r2SCAN+rVV10 run on (0001) slab in vacuum with 6 cation layers cleaved from bulk wurtzite GaN (space group P6_3mc), 2×2 periodicity, ion pairs adsorbed at 4 per 35 Å², OH⁻ on the positive side and H⁺ on the negative side (remark: not checked against measurements; the relaxation didn't fully converge) finished: average M–(μ_3-NH) bond length at the P− surface = 1.95 Å, ⟨q_Bader⟩ for NH coordinated by 3 cations on the negative polar face = -1.16 e